First-principles data

1. tetragonal YCo₄Sn₂Ge₄ (space group #121): r2SCAN plasma frequency 2.52 eV, rms Fermi velocity 3.39 ×10⁵ m/s, resistivity times mean free path 27.1 ×10⁻¹⁶ Ω m², lowest plasma frequency 1.97 eV, highest plasma frequency 2.76 eV, resistivity times mean free path along best axis 23.2 ×10⁻¹⁶ Ω m²
2. orthorhombic Cs₂BaTlSb₂ (space group #26): r²SCAN+rVV10 plasma frequency 1.96 eV, rms Fermi velocity 5.41 ×10⁵ m/s, resistivity times mean free path 79.5 ×10⁻¹⁶ Ω m², lowest plasma frequency 0.36 eV, highest plasma frequency 3.32 eV, resistivity times mean free path along best axis 28.4 ×10⁻¹⁶ Ω m²
3. orthorhombic TaRuS₄ (space group #38): r²SCAN+rVV10 plasma frequency 1.60 eV, rms Fermi velocity 2.35 ×10⁵ m/s, resistivity times mean free path 48.7 ×10⁻¹⁶ Ω m², lowest plasma frequency 0.46 eV, highest plasma frequency 2.28 eV, resistivity times mean free path along best axis 26.2 ×10⁻¹⁶ Ω m²
4. Sr2Mg6Ge3 (space group P-62m): r2SCAN plasma frequency 2.36 eV, rms Fermi velocity 4.23 ×10⁵ m/s, resistivity times mean free path 39.5 ×10⁻¹⁶ Ω m², lowest plasma frequency 1.71 eV, highest plasma frequency 3.29 eV, resistivity times mean free path along best axis 21.3 ×10⁻¹⁶ Ω m²
5. rhombohedral Na₃GaNp₃S₈ (space group #166): r2SCAN plasma frequency 1.44 eV, rms Fermi velocity 3.57 ×10⁵ m/s, resistivity times mean free path 85.0 ×10⁻¹⁶ Ω m², lowest plasma frequency 0.08 eV, highest plasma frequency 1.77 eV, resistivity times mean free path along best axis 56.7 ×10⁻¹⁶ Ω m²
6. orthorhombic Au₅Zn₂ (space group #72): r2SCAN plasma frequency 5.95 eV, rms Fermi velocity 9.64 ×10⁵ m/s, resistivity times mean free path 14.4 ×10⁻¹⁶ Ω m², lowest plasma frequency 5.26 eV, highest plasma frequency 6.34 eV, resistivity times mean free path along best axis 13.2 ×10⁻¹⁶ Ω m²
7. trigonal Ba₃InSn₈ (space group #156): r2SCAN plasma frequency 2.29 eV, rms Fermi velocity 4.63 ×10⁵ m/s, resistivity times mean free path 48.6 ×10⁻¹⁶ Ω m², lowest plasma frequency 2.10 eV, highest plasma frequency 2.63 eV, resistivity times mean free path along best axis 39.2 ×10⁻¹⁶ Ω m²
8. tetragonal Sr₂MgAu₄Si₃ (space group #115): r2SCAN plasma frequency 4.90 eV, rms Fermi velocity 6.75 ×10⁵ m/s, resistivity times mean free path 15.2 ×10⁻¹⁶ Ω m², lowest plasma frequency 4.88 eV, highest plasma frequency 4.92 eV, resistivity times mean free path along best axis 14.7 ×10⁻¹⁶ Ω m²
9. orthorhombic Sc₆Rh₂Ga (space group #71): r2SCAN plasma frequency 1.54 eV, rms Fermi velocity 1.36 ×10⁵ m/s, resistivity times mean free path 32.4 ×10⁻¹⁶ Ω m², lowest plasma frequency 1.30 eV, highest plasma frequency 1.76 eV, resistivity times mean free path along best axis 24.2 ×10⁻¹⁶ Ω m²
10. orthorhombic LiNpTiS₄ (space group #74): r2SCAN plasma frequency 1.14 eV, rms Fermi velocity 2.08 ×10⁵ m/s, resistivity times mean free path 82.0 ×10⁻¹⁶ Ω m², lowest plasma frequency 0.57 eV, highest plasma frequency 1.42 eV, resistivity times mean free path along best axis 60.4 ×10⁻¹⁶ Ω m²
11. orthorhombic HfZr₂Ni (space group #63): r2SCAN plasma frequency 2.65 eV, rms Fermi velocity 2.15 ×10⁵ m/s, resistivity times mean free path 16.7 ×10⁻¹⁶ Ω m², lowest plasma frequency 2.26 eV, highest plasma frequency 2.99 eV, resistivity times mean free path along best axis 13.6 ×10⁻¹⁶ Ω m²
12. CsTl2(CO3)2 (space group P-1): r2SCAN plasma frequency 1.87 eV, rms Fermi velocity 4.14 ×10⁵ m/s, resistivity times mean free path 59.0 ×10⁻¹⁶ Ω m², lowest plasma frequency 0.08 eV, highest plasma frequency 2.37 eV, resistivity times mean free path along best axis 37.5 ×10⁻¹⁶ Ω m²
13. tetragonal CsCo₂P₂ (space group #139): r2SCAN plasma frequency 3.15 eV, rms Fermi velocity 4.67 ×10⁵ m/s, resistivity times mean free path 24.2 ×10⁻¹⁶ Ω m², lowest plasma frequency 1.01 eV, highest plasma frequency 3.79 eV, resistivity times mean free path along best axis 16.7 ×10⁻¹⁶ Ω m²
14. tetragonal La₂Pt₃InSi₄ (space group #115): r2SCAN plasma frequency 4.47 eV, rms Fermi velocity 6.81 ×10⁵ m/s, resistivity times mean free path 18.0 ×10⁻¹⁶ Ω m², lowest plasma frequency 2.40 eV, highest plasma frequency 5.20 eV, resistivity times mean free path along best axis 13.6 ×10⁻¹⁶ Ω m²
15. orthorhombic YNiGe₃ (space group #65): r2SCAN plasma frequency 4.11 eV, rms Fermi velocity 6.85 ×10⁵ m/s, resistivity times mean free path 21.4 ×10⁻¹⁶ Ω m², lowest plasma frequency 2.53 eV, highest plasma frequency 4.81 eV, resistivity times mean free path along best axis 15.7 ×10⁻¹⁶ Ω m²
16. orthorhombic SrCaAgAu (space group #38): r2SCAN plasma frequency 4.42 eV, rms Fermi velocity 5.77 ×10⁵ m/s, resistivity times mean free path 16.3 ×10⁻¹⁶ Ω m², lowest plasma frequency 3.90 eV, highest plasma frequency 5.24 eV, resistivity times mean free path along best axis 12.7 ×10⁻¹⁶ Ω m²
17. orthorhombic La₅PtSb₂ (space group #55): r²SCAN+rVV10 plasma frequency 1.70 eV, rms Fermi velocity 2.23 ×10⁵ m/s, resistivity times mean free path 40.9 ×10⁻¹⁶ Ω m², lowest plasma frequency 1.32 eV, highest plasma frequency 2.02 eV, resistivity times mean free path along best axis 31.7 ×10⁻¹⁶ Ω m²
18. tetragonal Cu₅In (space group #123): r2SCAN plasma frequency 8.22 eV, rms Fermi velocity 10.7 ×10⁵ m/s, resistivity times mean free path 8.00 ×10⁻¹⁶ Ω m², lowest plasma frequency 8.06 eV, highest plasma frequency 8.31 eV, resistivity times mean free path along best axis 7.82 ×10⁻¹⁶ Ω m²
19. monoclinic Nd₂AlGe₆ (space group #12): r2SCAN plasma frequency 3.05 eV, rms Fermi velocity 5.68 ×10⁵ m/s, resistivity times mean free path 33.4 ×10⁻¹⁶ Ω m², lowest plasma frequency 2.00 eV, highest plasma frequency 3.62 eV, resistivity times mean free path along best axis 24.6 ×10⁻¹⁶ Ω m²
20. hexagonal Ca₄Mg₃ (space group #191): r2SCAN plasma frequency 4.64 eV, rms Fermi velocity 5.65 ×10⁵ m/s, resistivity times mean free path 13.7 ×10⁻¹⁶ Ω m², lowest plasma frequency 4.52 eV, highest plasma frequency 4.70 eV, resistivity times mean free path along best axis 13.3 ×10⁻¹⁶ Ω m²
21. cubic Ti₃AuO (space group #221): r2SCAN plasma frequency 3.64 eV, rms Fermi velocity 3.21 ×10⁵ m/s, resistivity times mean free path 13.2 ×10⁻¹⁶ Ω m², spin polarisation of current 2 %
22. tetragonal GaSiTe₄ (space group #82): r²SCAN+rVV10 plasma frequency 2.64 eV, rms Fermi velocity 2.86 ×10⁵ m/s, resistivity times mean free path 22.5 ×10⁻¹⁶ Ω m², lowest plasma frequency 2.54 eV, highest plasma frequency 2.83 eV, resistivity times mean free path along best axis 19.9 ×10⁻¹⁶ Ω m²
23. monoclinic CrPd₂Au₆ (space group #12): r2SCAN plasma frequency 4.23 eV, rms Fermi velocity 5.77 ×10⁵ m/s, resistivity times mean free path 17.9 ×10⁻¹⁶ Ω m², lowest plasma frequency 3.77 eV, highest plasma frequency 4.87 eV, resistivity times mean free path along best axis 14.2 ×10⁻¹⁶ Ω m²
24. tetragonal FeAuAl₂ (space group #123): r2SCAN plasma frequency 4.97 eV, rms Fermi velocity 7.36 ×10⁵ m/s, resistivity times mean free path 15.7 ×10⁻¹⁶ Ω m², lowest plasma frequency 3.85 eV, highest plasma frequency 5.44 eV, resistivity times mean free path along best axis 13.4 ×10⁻¹⁶ Ω m²
25. Fe3ZnSb8 (space group P2/m): r2SCAN plasma frequency 2.99 eV, rms Fermi velocity 4.89 ×10⁵ m/s, resistivity times mean free path 28.9 ×10⁻¹⁶ Ω m², lowest plasma frequency 1.88 eV, highest plasma frequency 4.31 eV, resistivity times mean free path along best axis 15.0 ×10⁻¹⁶ Ω m²
26. Mg8Pd2Ag (space group C2/m): r2SCAN plasma frequency 6.27 eV, rms Fermi velocity 9.71 ×10⁵ m/s, resistivity times mean free path 12.7 ×10⁻¹⁶ Ω m², lowest plasma frequency 5.51 eV, highest plasma frequency 6.77 eV, resistivity times mean free path along best axis 10.9 ×10⁻¹⁶ Ω m²
27. cubic Ca₃Pd₆Ga₂ (space group #229): r2SCAN plasma frequency 3.85 eV, rms Fermi velocity 5.17 ×10⁵ m/s, resistivity times mean free path 17.8 ×10⁻¹⁶ Ω m²
28. rhombohedral BaSn₄Sb₂ (space group #166): r²SCAN+rVV10 plasma frequency 4.09 eV, rms Fermi velocity 7.69 ×10⁵ m/s, resistivity times mean free path 24.0 ×10⁻¹⁶ Ω m², lowest plasma frequency 2.81 eV, highest plasma frequency 4.60 eV, resistivity times mean free path along best axis 19.1 ×10⁻¹⁶ Ω m²
29. orthorhombic Cu₈Ge₂Si (space group #71): r2SCAN plasma frequency 5.95 eV, rms Fermi velocity 9.22 ×10⁵ m/s, resistivity times mean free path 13.3 ×10⁻¹⁶ Ω m², lowest plasma frequency 5.38 eV, highest plasma frequency 6.67 eV, resistivity times mean free path along best axis 10.6 ×10⁻¹⁶ Ω m²
30. Mg3CoAl3Ge2 (space group P-62m): r2SCAN plasma frequency 4.69 eV, rms Fermi velocity 8.28 ×10⁵ m/s, resistivity times mean free path 19.5 ×10⁻¹⁶ Ω m², lowest plasma frequency 2.79 eV, highest plasma frequency 7.11 eV, resistivity times mean free path along best axis 9.16 ×10⁻¹⁶ Ω m²
31. rhombohedral Sc₄Pd₃Ge (space group #166): r2SCAN plasma frequency 4.75 eV, rms Fermi velocity 4.96 ×10⁵ m/s, resistivity times mean free path 11.3 ×10⁻¹⁶ Ω m², lowest plasma frequency 4.31 eV, highest plasma frequency 4.95 eV, resistivity times mean free path along best axis 10.4 ×10⁻¹⁶ Ω m²
32. orthorhombic La₂SbTe (space group #59): r²SCAN+rVV10 plasma frequency 3.76 eV, rms Fermi velocity 6.45 ×10⁵ m/s, resistivity times mean free path 23.0 ×10⁻¹⁶ Ω m², lowest plasma frequency 3.56 eV, highest plasma frequency 3.99 eV, resistivity times mean free path along best axis 20.9 ×10⁻¹⁶ Ω m²